Calculated properties

Formula  Space group  System  Method  Remark  Result  experiment
In2Si2O7  Fd-3m  Nb substituting for Si, 1 in 8  DFT-HSE06  -  computed largest energy gap near the Fermi level 3.061 eV; computed HOMO-LUMO gap 0.000 eV  -
Na2AgAsS4  I-4  neutral S-on-Ag antisite, 32-atom cell  DFT-HSE06  doubtful  computed largest energy gap near the Fermi level 0.982 eV  -
CdZn₅S₅Se  No. 8  neutral missing S atom (site 1 of 5), 36 atoms/cell  DFT-HSE06  -  computed largest energy gap near the Fermi level 2.490 eV; computed HOMO-LUMO gap 2.490 eV  -
BaScAuTe₃  No. 63  substitutional S on the Te site (3-fold site), on 1 of 18 sublattice sites  DSH  -  computed largest energy gap near the Fermi level 1.325 eV; computed HOMO-LUMO gap 1.325 eV  -
KIO₂F₂  No. 29  substitutional Zr on the I site, on 1 of 4 sublattice sites  DFT-r2SCAN  -  computed largest energy gap near the Fermi level 2.877 eV; computed HOMO-LUMO gap 0.331 eV  -
Ba2ZnO3  C2/c  -  vdW-DF  -  computed largest energy gap near the Fermi level 2.827 eV; computed HOMO-LUMO gap 2.827 eV  -
ordered In₀.₈₇₅Ga₀.₁₂₅P₀.₇₅Sb₀.₂₅  No. 8  substitutional Al on the In site (site 4 of 5), on 1 of 14 sublattice sites  DD-r²SCANH  -  computed largest energy gap near the Fermi level 1.129 eV; computed HOMO-LUMO gap 1.129 eV  -
LiFeO₃  No. 1  neutral missing Li atom (site 2 of 2), 30 atoms/cell  r²SCAN+rVV10  not the ground state  computed largest energy gap near the Fermi level 0.567 eV; computed HOMO-LUMO gap 0.139 eV  -
KHSe3  P-1  neutral F interstitial, 30-atom cell  HLE17  -  computed largest energy gap near the Fermi level 1.188 eV; computed HOMO-LUMO gap 0.000 eV  -
Zn₂SiO₄-V  -  substitutional Bi on the Si site, on 1 of 4 sublattice sites  DD-r²SCANH  -  computed largest energy gap near the Fermi level 2.401 eV; computed HOMO-LUMO gap 1.954 eV; net spin magnetization integrated over the cell 1 μB; largest local magnetic moment (spin contribution) 0.330 μB  undoped Zn2SiO4 (willemite, R-3): band gap = 5.4 eV
RbPO₃  No. 14  substitutional K on the Rb site, on 1 of 8 sublattice sites  DFT-r2SCAN  doubtful: the cell isn't fully relaxed  computed largest energy gap near the Fermi level 6.071 eV; computed HOMO-LUMO gap 6.071 eV  -
Rb₂In₂As₂O  No. 12  substitutional N on the O site, on 1 of 4 sublattice sites  DFT-HSE06  -  computed largest energy gap near the Fermi level 1.155 eV; computed HOMO-LUMO gap 1.155 eV; net spin magnetization integrated over the cell 1 μB; largest local magnetic moment (spin contribution) 0.560 μB  -
Al2SiO5  Pnnm  -  DD-r²SCANH  -  computed largest energy gap near the Fermi level 9.134 eV; computed HOMO-LUMO gap 9.134 eV  band gap = 9.2 eV (andalusite, 300 K, normal-incidence specular reflectance)
ordered BeSn₀.₅Si₀.₅P₂  No. 82  substitutional In on the Si site, on 1 of 5 sublattice sites  r²SCAN+rVV10  -  computed largest energy gap near the Fermi level 1.207 eV; computed HOMO-LUMO gap 0.000 eV  -
ordered Mg₀.₅Zn₀.₅O  No. 113  neutral Zn antisite on the Mg site (site 2 of 2), 32 atoms/cell  DFT-HSE06  -  computed largest energy gap near the Fermi level 3.465 eV; computed HOMO-LUMO gap 3.465 eV  Mg0.5Zn0.5O (alloy): band gap = 4.5 eV (film)
AlGeTe₃  -  neutral missing Al atom in a sheet, 40 atoms/cell  DFT-r2SCAN  doubtful  computed largest energy gap near the Fermi level 1.161 eV  -